First-principles data

reaction Si2Cl6* → SiCl2SiCl3* + Cl* on Si-terminated IrSi(011) (axes b < a < c) precovered with 3.8 PF3 per nm², supercell area of 1.57 nm² | r²SCAN+rVV10//rev-vdW-DF2 (remark: the same calculation in rev-vdW-DF2 missed its lab check on clean surfaces' barriers; the saddle has no imaginary mode on a rigid slab; the saddle is mainly another motion than the bond's breaking) | activation energy from the adsorbed reactant: 1.30 eV | apparent activation energy relative to the gas-phase reactant: 0.68 eV | change in apparent activation energy relative to the clean surface, both measured from the gas phase: 0.60 eV
tetragonal (P42/nmc) Hf0.75Zr0.25O2 with Y on 12.5% of the cation sites and compensating vacancies on 3.12% of the O sites, stress-free, one quasi-random Hf21Zr7Y4O62 cell | HSE06 on r²SCAN+rVV10 geometries (remark: the same calculation in r2SCAN+rVV10 missed its lab check) | energy relative to the polar orthorhombic Pca2_1 phase: -2.7 meV per formula unit